Task: estimate the DFT-r2SCAN result for a pair of substitutional zirconium (replacing copper) and interstitial oxygen atoms in cubic Cu in Fm-3m (108-site supercell, pair separation 4.14 Å, 1 common host neighbor, O coordinated by 6 Cu).
Answer: minimum O-Cu distance 1.93 Å

Q: What does r2SCAN+rVV10 give for a lone Ru adatom at a step of Ir(100) whose edge runs along a close-packed row (remark: functionals disagree on its spin)?
A: The nearest-neighbour distance to Ir at the foot of the step is 2.53 Å, the Bader charge at the step's foot is 0.35 e and the absolute value of the Hirshfeld magnetic moment at the step's foot is 1.78 μB.